When the gas-phase reaction Ag(NH2) → Ag + NH2 is calculated with PBE0-D3(BJ), the d(Ag-N) to the leaving ligand in the reactant is 2.050 Å, the Wiberg-Mayer bond order to the leaving group (total) is 0.86, the relaxed force constant of the bond that breaks is 182 N/m, the q_Bader(leaving ligand) in the reactant is -0.39 e and the ΔE_elec for dissociation into unrelaxed fragments is 177 kJ mol⁻¹. When the gas-phase reaction AgCl(N2) → AgCl + N2 is calculated with PBE0-D3(BJ), the d(Ag-N) to the leaving ligand in the reactant is 2.097 Å, the Wiberg-Mayer bond order to the leaving group (total) is 0.28, the relaxed force constant of the bond that breaks is 84 N/m, the q_Bader(leaving ligand) in the reactant is 0.01 e and the ΔE_elec for dissociation into unrelaxed fragments is 57 kJ mol⁻¹. When the gas-phase reaction Ag(hfac)(py) → Ag(hfac) + pyridine (hfac: hexafluoroacetylacetonato, py: pyridine) is calculated with PBE0-D3(BJ), the d(Ag-N) to the leaving ligand in the reactant is 2.142 Å, the Wiberg-Mayer bond order to the leaving group (total) is 0.32, the relaxed force constant of the bond that breaks is 112 N/m, the q_Bader(leaving ligand) in the reactant is 0.16 e and the ΔE_elec for dissociation into unrelaxed fragments is 137 kJ mol⁻¹.